Simulation summary

* HfTiSi2O8 (Pmmm), -3% biaxial strain in the (010) plane: GGA-PBEsol volume 9 Å^3/atom
* LaTaP2Br2 (R-3m), on the lattice of LaTaP2Cl2: HSE06 calculated lowest direct band-gap energy E_dir 0.217 eV
* GaAlAs2 (P3m1), on the lattice of GaAlP2: GGA-PBEsol wavenumber of the lowest-lying optical phonon at the Brillouin zone centre (negative if imaginary) 37.98 cm⁻¹
* Ag3CuAl8 (C222), +1.6% biaxial strain in the (001) plane: r²SCAN (remark: doubtful) energy difference ΔE with respect to the unstrained lattice 3.905 meV/atom